Simulation summary

| crystal | system | theory | remark | result |
|---|---|---|---|---|
| a-HfO<sub>2</sub> slab with 6.7 surface OH per nm² | reaction O-H* + HfCp(NMe2)3 → O-Hf(C5H5)(NMe2)2* + HNMe2 (HfCp(NMe2)3 = (cyclopentadienyl)tris(dimethylamido)hafnium) at a full inhibitor layer of 1,3-dimethylimidazol-2-ylidene (bound by IMe + H* → C5H9N2*; 0.8 per nm²), slab cell with a surface area of 1.19 nm² | rev-vdW-DF2//r2SCAN+rVV10 | not checked against measurements; one patch of a glass that a learned potential made; the top may be a constrained point on the way into the layer | transition-state energy (relative to the separated reactants) -0.71 eV; shift of the transition-state energy by the inhibitor (inhibited less uninhibited surface, each at its best site) 0.70 eV |
| amorphous SiO2 with 4.1 OH per nm² | reaction O-[C5H13O2Si]* + MoCl5 → O-MoCl4* + [C5H13O2Si]Cl at a full inhibitor layer of trimethoxy(propyl)silane (bound by Si(nPr)(OMe)3 + H* → SiC5H13O2* + CH4O; 2.8 per nm²), 1.45 nm² cell | HSE06-D3(BJ)//r2SCAN+rVV10 | not checked against measurements; an unconfirmed saddle; one patch of a glass that a learned potential made; the slab has a lower form | transition-state energy (relative to the separated reactants) 1.91 eV; activation barrier (from the adsorbed state) 2.53 eV |
| OH-covered wurtzite CoO(0001) (5.7 bridging OH/nm²) as a model for the native oxide on Co | reaction O-H* + Hf(NEtMe)4 → O-Hf(NEtMe)3* + HNEtMe (Hf(NEtMe)4 = tetrakis(ethylmethylamido)hafnium), slab cell with a surface area of 1.40 nm² | HSE06-D3(BJ)//r2SCAN+rVV10 | r2SCAN+rVV10 missed its lab check on barriers | transition-state energy (relative to the separated reactants) -2.11 eV |
| hydroxylated monoclinic ZrO<sub>2</sub>(-111) with 4.5 bridging OH nm⁻² | reaction O-H* + Ru(tmm)(CO)3 → O-Ru(CO)3(tmm·H)* (Ru(tmm)(CO)3 = tricarbonyl(trimethylenemethane)ruthenium) at a full inhibitor layer of butanethiol (bound by BuSH + OH* → C4H9S* + H2O; 3.0 per nm²), slab cell with a surface area of 1.33 nm² | ωB97M-V//r2SCAN+rVV10 | not checked against measurements | transition-state energy (relative to the separated reactants) 0.42 eV; activation barrier (from the adsorbed state) 1.43 eV; shift of the transition-state energy by the inhibitor (inhibited less uninhibited surface, each at its best site) -0.03 eV |
| amorphous Si<sub>3</sub>N<sub>4</sub>, surface groups: 4.3 NH<sub>2</sub>/nm² + 4.3 NH/nm² | reaction [C2H3O2]* + Ru(cymene)(chd) → [C2H3O2]Ru(cymene)* + chd (Ru(cymene)(chd) = (1,3-cyclohexadiene)(p-cymene)ruthenium) at a full inhibitor layer of acetic acid (bound by AcOH + NH2* → C2H3O2* + NH3; 4.3 per nm²), less one molecule per cell,, slab cell with a surface area of 1.16 nm² | HSE06-D3(BJ)//r2SCAN+rVV10 | not checked against measurements; from a constrained structure, not a true saddle; its edge-sharing tetrahedra may be unusually reactive; one patch of a glass that a learned potential made; the slab has a lower form; the true top may be higher | transition-state energy (relative to the separated reactants) 2.32 eV; activation barrier (from the adsorbed state) 3.36 eV |
| non-crystalline Zn<sub>2</sub>SiO<sub>4</sub> | reaction Si-O + HF → Si-F + H-O of one molecule with one Si-O bond, one reaction site chosen for a low transition state: 1.64 Å bond, attacked Si 4-fold coordinated by O, leaving O linked to 1 Si and 2 Zn, making angles of 108° and 125° with the bond | PBE0-D3(BJ) on r2SCAN+rVV10 geometries | barely checked against measurements; a learned potential made the glass; other bonds change too; probably about 0.2 eV too low, to judge by coupled cluster on molecules; the search is unsure in glasses with a metal; includes a lasting rearrangement of the glass; a higher saddle may lie on the way | transition-state energy (relative to the free gas and the empty glass) -0.19 eV |
| Cu (111), bare | reaction [C5H7N2]* + Ru(tmm)(CO)3 → [C5H7N2]Ru(tmm)(CO)2* + CO (Ru(tmm)(CO)3 = tricarbonyl(trimethylenemethane)ruthenium) at a full inhibitor layer of 1,3-dimethylimidazol-2-ylidene (bound by IMe → C5H7N2* + ½ H2; 3.4 per nm²), less one molecule per cell,, slab cell with a surface area of 1.48 nm² | r2SCAN+rVV10 | not checked against measurements; from a constrained structure, not a true saddle | transition-state energy (relative to the separated reactants) 2.67 eV; activation barrier (from the adsorbed state) 3.25 eV |
| a-Al<sub>2</sub>O<sub>3</sub> slab with 7.2 surface OH per nm² | reaction PH3 → PH2* + H* (with the H going to the surface's O), slab cell with a surface area of 1.11 nm² | HSE06-D3(BJ)//r2SCAN+rVV10 | r2SCAN+rVV10 missed its lab check on barriers; one patch of a glass that a learned potential made; other bonds change too; the slab has a lower form | transition-state energy (relative to the separated reactants) 0.76 eV |
| pristine (100) surface of TiN | reaction Ru(tmm)(CO)3 → Ru(tmm)(CO)2* + CO* (Ru(tmm)(CO)3 = tricarbonyl(trimethylenemethane)ruthenium) at a full inhibitor layer of pyridine (bound by pyridine → C5H4N* + ½ H2; 4.5 per nm²), less one molecule per cell,, slab cell with a surface area of 1.78 nm² | optB88-vdW//r2SCAN+rVV10 | not checked against measurements | transition-state energy (relative to the separated reactants) 1.21 eV; activation barrier (from the adsorbed state) 1.81 eV; shift of the transition-state energy by the inhibitor (inhibited less uninhibited surface, each at its best site) 1.78 eV; reaction energy (from the separated reactants to the adsorbed products) 0.17 eV |
| W (110), bare | reaction Hf(NMe2)4 → C8H23HfN4* + H* (by C-H scission; Hf(NMe2)4 = tetrakis(dimethylamido)hafnium) at a full inhibitor layer of 1,2-ethanedithiol (bound by ethanedithiol → C2H4* + 2 S* + H2; 2.0 per nm²), less one molecule per cell,, slab cell with a surface area of 1.48 nm² | rev-vdW-DF2//r2SCAN+rVV10 | not checked against measurements | transition-state energy (relative to the separated reactants) -0.92 eV; activation barrier (from the adsorbed state) 0.30 eV; shift of the transition-state energy by the inhibitor (inhibited less uninhibited surface, each at its best site) 2.12 eV; reaction energy (from the separated reactants to the adsorbed products) -1.24 eV |
| Ru (0001), bare | reaction Ru(EtCp)(NC4H4) → C11H12NRu* + H* (by C-H scission; Ru(EtCp)(NC4H4) = (ethylcyclopentadienyl)(pyrrolyl)ruthenium) at a full inhibitor layer of acetylacetone (enol) (bound by Hacac → C5H7O2* + ½ H2; 2.5 per nm²), slab cell with a surface area of 1.57 nm² | optB88-vdW//r2SCAN+rVV10 | not checked against measurements; a spectator ligand has slipped on or left its metal; an unconfirmed saddle; other bonds change too; the inhibitors move aside, over an unknown barrier; the top may be a constrained point on the way into the layer | transition-state energy (relative to the separated reactants) 1.04 eV; activation barrier (from the adsorbed state) 2.16 eV; shift of the transition-state energy by the inhibitor (inhibited less uninhibited surface, each at its best site) 3.97 eV |
| Mo (110), bare | reaction MoCp2H2 → C10H11Mo* + H* (by C-H scission; MoCp2H2 = bis(cyclopentadienyl)dihydridomolybdenum) at a full inhibitor layer of butanethiol (bound by BuSH → C4H9S* + ½ H2; 5.9 per nm²), less one molecule per cell,, slab cell with a surface area of 1.54 nm² | rev-vdW-DF2//r2SCAN+rVV10 | not checked against measurements; the inhibitors move aside, over an unknown barrier; the top may be a constrained point on the way into the layer | transition-state energy (relative to the separated reactants) 0.80 eV; shift of the transition-state energy by the inhibitor (inhibited less uninhibited surface, each at its best site) 3.55 eV |
| hydrogenated amorphous silicon carbonitride (a-SiCN:H, 21 at.% H, Si<sub>46</sub>N<sub>32</sub>C<sub>26</sub>H<sub>28</sub> cell) | reaction Si-H + HF → Si-F + H2 of one molecule with one Si-H bond, at one 1.49 Å bond picked as typical, with the attacked Si bonded to H at 1.49, N at 1.87, C at 1.88 and C at 1.98 Å, and the leaving H to 1 Si | PBE0-D3(BJ) on r2SCAN+rVV10 geometries | barely checked against measurements; the glass is a bond-switching model; this glass's gap and easiest reactions may be those of defects; probably about 0.2 eV too low, to judge by coupled cluster on molecules | transition-state energy (relative to the free gas and the empty glass) 1.28 eV; activation barrier (from the molecule's lowest state beside the bond) 1.72 eV |
| fluorinated silicate glass (SiOF) containing 7 at.% F (Si<sub>36</sub>F<sub>8</sub>O<sub>68</sub> cell) | reaction Si-O + HF → Si-F + H-O of one molecule with one Si-O bond, site selected as typical, Si–O distance 1.62 Å, first shell of 4 O for the attacked Si and 2 Si for the leaving O, Si–O–Si = 150° | PBE0-D3(BJ) on r2SCAN+rVV10 geometries | barely checked against measurements; the glass is a bond-switching model; probably about 0.2 eV too low, to judge by coupled cluster on molecules | transition-state energy (relative to the free gas and the empty glass) 1.14 eV; activation barrier (from the molecule's lowest state beside the bond) 1.34 eV |